First-principles data

## P42/nmc ZrO<sub>2</sub> containing 6.25 cation% Sn and non-compensating O vacancies on 1.56% of the O sublattice, zero external stress, random alloy modelled by one Zr<sub>30</sub>Sn<sub>2</sub>O<sub>63</sub> SQS
HSE06 results
remark: not checked against measurements; the tetragonal cell is distorted, and is tetragonal only on average
calculated energy gap (counting any defect levels): 3.82 eV

## 180° polarization domain wall on (10-10) in wurtzite-structure BN, IDB* (zigzag) inversion domain wall, biaxial strain +2% normal to the polar axis
HSE06 on r2SCAN+rVV10 geometries results
remark: not checked against measurements; small changes of the gap are unreliable
calculated energy gap (of a single domain, on the supercell's k-mesh): 6.82 eV
calculated energy gap (with the walls, on the supercell's k-mesh): 6.74 eV
ΔE<sub>VBM</sub> relative to a single domain: 0.00 eV
ΔE<sub>c</sub> relative to a single domain: -0.08 eV

## t-Hf<sub>0.5</sub>Zr<sub>0.5</sub>O<sub>2</sub>:Ga (P42/nmc) with 6.25% Ga on the cation sublattice and 1.56% charge-compensating V_O on the O sublattice, polar-phase (111) in-plane lattice, ε<sub>∥</sub> = -3%, this phase in its lowest-energy epitaxial orientation, single quasirandom Hf<sub>15</sub>Zr<sub>15</sub>Ga<sub>2</sub>O<sub>63</sub> supercell
HSE06 on r2SCAN+rVV10 geometries results
remark: not checked against measurements; the tetragonal cell is distorted, and is tetragonal only on average
calculated energy gap (counting any defect levels): 5.68 eV

## polar orthorhombic (Pca21) ZrO2 with Sr on 3.12% of the cation sites and compensating vacancies on 1.56% of the O sites, clamped to the polar phase's (001) plane at +1% biaxial strain, in its own lowest orientation, one quasi-random Zr31SrO63 cell
r2SCAN+rVV10 results
remark: not checked against measurements
calculated energy gap (counting any defect levels): 3.97 eV

## P21/c ZrO<sub>2</sub> with 3.12% of the cations replaced by Be, charge-balanced by O vacancies at 1.56% site concentration, polar-phase (111) in-plane lattice, ε<sub>∥</sub> = +2%, this phase in its lowest-energy epitaxial orientation, single quasirandom Zr<sub>31</sub>BeO<sub>63</sub> supercell
HSE06 on r2SCAN+rVV10 geometries results
remark: not checked against measurements
calculated energy gap (counting any defect levels): 5.11 eV

## layered hexagonal (held flat) AlN with Mg on 8.33% of the cation sites and Ti on 8.33% of the cation sites, clamped to the wurtzite phase's (0001) plane at 0% biaxial strain, one quasi-random Al40Mg4Ti4N48 cell
HSE06 on r2SCAN+rVV10 geometries results
remark: this method missed its lab check
calculated energy gap (counting any defect levels): 2.22 eV

## B-substituted wurtzite Al<sub>0.67</sub>Sc<sub>0.33</sub>N (16.7% cation-site substitution), zero external stress, single Al<sub>24</sub>Sc<sub>16</sub>B<sub>8</sub>N<sub>48</sub> SQS cell, lowest-lying free (unconstrained) switching path found, 48-f.u. cell
HSE06 on r2SCAN+rVV10 geometries results
calculated energy gap (at the transition state): 3.30 eV

## B-substituted wurtzite GaN (16.7% cation-site substitution), (0001) thin film, +2% epitaxial strain, one Ga<sub>40</sub>B<sub>8</sub>N<sub>48</sub> SQS supercell, lowest unconstrained path found for ferroelectric switching of 48 f.u.
HSE06 on r2SCAN+rVV10 geometries results
calculated energy gap (at the transition state): 3.40 eV

## rocksalt ZnO (Fm-3m, no. 225)
DD-PBE0 on r2SCAN+rVV10 geometries results
calculated energy gap: 2.85 eV
experimental value: ZnO (P63mc): band gap 3.2 eV (300 K)

## rhombohedral PbZrO<sub>3</sub> (R3c, no. 161)
DD-PBE0 on r2SCAN+rVV10 geometries results
calculated energy gap: 4.16 eV

## zinc blende AlN, fully relaxed cell
HSE06 on r2SCAN+rVV10 geometries results
remark: this method missed its lab check
calculated energy gap: 4.54 eV

## rock salt Al0.75Sc0.25N with Ti on 18.8% of the cation sites and compensating vacancies on 6.25% of the cation sites, stress-free, one quasi-random Al24Sc12Ti9N48 cell
PBEsol results
remark: the same calculation in HSE06 missed its lab check
calculated energy gap (counting any defect levels): 0.75 eV

## 90° (011) domain wall with head-to-tail polarization in ferroelectric Pca2_1 Hf<sub>0.75</sub>Zr<sub>0.25</sub>O<sub>2</sub>, a twin that exchanges b and c, by the operation (a,c,b), cations ordered with one Zr in each 12-atom cell
r2SCAN+rVV10 results
remark: not checked against measurements
calculated energy gap (of a single domain, on the supercell's k-mesh): 4.70 eV
calculated energy gap (with the walls, on the supercell's k-mesh): 4.63 eV
ΔE<sub>VBM</sub> relative to a single domain: 0.06 eV
ΔE<sub>c</sub> relative to a single domain: -0.01 eV
size of the potential step across the wall: 0.13 eV

## wurtzite AlN with Sc on 25% of the cation sites, (0001) film at +2% biaxial strain, one quasi-random Al36Sc12N48 cell, lowest unconstrained path found for polarization reversal in 48 formula units
HSE06 on r2SCAN+rVV10 geometries results
calculated energy gap (at the transition state): 3.88 eV

## vacancy-compensated Ba-doped Pca2₁ ZrO<sub>2</sub>, Ba on 6.25% of cation sites and vacancies on 3.12% of O sites, zero external stress, random alloy modelled by one Zr<sub>30</sub>Ba<sub>2</sub>O<sub>62</sub> SQS
HSE06 on r2SCAN+rVV10 geometries results
remark: not checked against measurements
calculated energy gap (counting any defect levels): 5.21 eV

## B3 (zinc blende) Al<sub>0.83</sub>Sc<sub>0.17</sub>N with compensating vacancy fractions of 4.17% on the cation site and 4.17% on the N site, zero external stress, random alloy modelled by one Al<sub>38</sub>Sc<sub>8</sub>N<sub>46</sub> SQS
PBEsol results
remark: the same calculation in HSE06 missed its lab check
calculated energy gap (counting any defect levels): 1.01 eV

## Al,Si-codoped t-ZrO<sub>2</sub> (P42/nmc) with 6.25% Al and 3.12% Si on the cation sublattice and 1.56% of O sites vacant for charge compensation, zero external stress, random alloy modelled by one Zr<sub>29</sub>Al<sub>2</sub>SiO<sub>63</sub> SQS
HSE06 results
remark: not checked against measurements; the tetragonal cell is distorted, and is tetragonal only on average
calculated energy gap (counting any defect levels): 5.59 eV

## perovskite SrTiO3, (001) film clamped to the lattice of SrVO3, space group I4cm
PBEsol results
remark: not checked against measurements
calculated energy gap: 2.19 eV

## wurtzite Al0.75Sc0.25N with Zn on 8.33% of the cation sites and O on 8.33% of the anion sites, stress-free, one quasi-random Al32Sc12Zn4N44O4 cell
HSE06 results
remark: this method missed its lab check
calculated energy gap (counting any defect levels): 4.45 eV

## t-ZrO<sub>2</sub>:La (P42/nmc) with 6.25% La on the cation sublattice and 1.56% charge-compensating V_O on the O sublattice, polar-phase (111) in-plane lattice, ε<sub>∥</sub> = +3%, this phase in its lowest-energy epitaxial orientation, single quasirandom Zr<sub>30</sub>La<sub>2</sub>O<sub>63</sub> supercell
HSE06 on r2SCAN+rVV10 geometries results
remark: not checked against measurements; the tetragonal cell is distorted, and is tetragonal only on average
calculated energy gap (counting any defect levels): 5.38 eV

## GaN (wurtzite), Zn content 16.7% and Ti content 16.7% of cation sites, (0001) film, +2% biaxial strain, one Ga<sub>32</sub>Zn<sub>8</sub>Ti<sub>8</sub>N<sub>48</sub> SQS
r2SCAN+rVV10 results
remark: the same calculation in HSE06 missed its lab check
calculated energy gap (counting any defect levels): 1.67 eV

## an antiparallel bilayer of SnS2 on ZrS2 in AbC AcB stacking, sites lettered from the bottom, anions in capitals, strained to a common lattice
HSE06 on r2SCAN+rVV10 geometries results
remark: not checked against measurements
calculated energy gap: 1.99 eV

## wurtzite AlN with Sc on 16.7% of the cation sites, (0001) film at +1% biaxial strain, one quasi-random Al40Sc8N48 cell
HSE06 on r2SCAN+rVV10 geometries results
remark: this method missed its lab check
calculated energy gap (counting any defect levels): 4.96 eV

## layered hexagonal (held flat) GaN with Sc on 41.7% of the cation sites, clamped to the wurtzite phase's (0001) plane at 0% biaxial strain, one quasi-random Ga28Sc20N48 cell
r2SCAN results
remark: the same calculation in HSE06 missed its lab check
calculated energy gap (counting any defect levels): 2.26 eV

## bilayer 3R-MoS<sub>2</sub> with stacking sequence AbA-BcB from bottom to top, -1% equibiaxial strain, bottom-up stacking notation, uppercase anions
r2SCAN+rVV10 results
remark: not checked against measurements
calculated energy gap: 1.52 eV

## o-ZrO<sub>2</sub> (Pca2₁, polar) with 3.12% of O sites vacant and uncompensated, (001) film under 0% biaxial epitaxial strain, Zr<sub>32</sub>O<sub>62</sub> cell
HSE06 on r2SCAN+rVV10 geometries results
remark: not checked against measurements
calculated energy gap (counting any defect levels): 2.22 eV

## In-substituted Ga<sub>0.75</sub>Sc<sub>0.25</sub>N in the rocksalt structure (In cation-site fraction 8.33%), zero external stress, random alloy modelled by one Ga<sub>32</sub>Sc<sub>12</sub>In<sub>4</sub>N<sub>48</sub> SQS
r2SCAN results
remark: the same calculation in HSE06 missed its lab check
calculated energy gap (counting any defect levels): 1.73 eV

## α-PbO2-type TiO2 with 4 Al for Ti and 2 O vacancies in 12 formula units, stress-free P1 structure, one SQS configuration
HSE06 on r2SCAN+rVV10 geometries results
remark: not checked against measurements; the α-PbO2-type cell is partly reconstructed; the α-PbO2-type cell's phonons weren't tested
calculated energy gap: 4.80 eV

## Pca2₁ ZrO<sub>2</sub> with 6.25% Ti on the cation sites, film orientation (001), biaxial strain -3%, one Zr<sub>30</sub>Ti<sub>2</sub>O<sub>64</sub> SQS, switching path: uniform, via tetragonal
HSE06 on r2SCAN+rVV10 geometries results
calculated energy gap (at the transition state): 4.72 eV

## layered hexagonal (held flat) AlN with Sc on 33.3% of the cation sites, with the dopants filling whole columns along c, stress-free, Al32Sc16N48 cell
HSE06 on r2SCAN+rVV10 geometries results
remark: this method missed its lab check
calculated energy gap (counting any defect levels): 2.57 eV

## defective monoclinic ZrO<sub>2</sub> (P21/c) containing non-charge-compensated O vacancies, 1.56% of O sites, σ = 0, Zr<sub>32</sub>O<sub>63</sub> supercell
HSE06 results
remark: not checked against measurements
calculated energy gap (counting any defect levels): 2.23 eV

## GaN (wurtzite), Li content 12.5% and Nb content 12.5% of cation sites, fully relaxed, one Ga<sub>36</sub>Li<sub>6</sub>Nb<sub>6</sub>N<sub>48</sub> SQS, uniform switching through the layered hexagonal (P6_3/mmc) structure
HSE06 on r2SCAN+rVV10 geometries results
calculated energy gap (at the transition state): 1.00 eV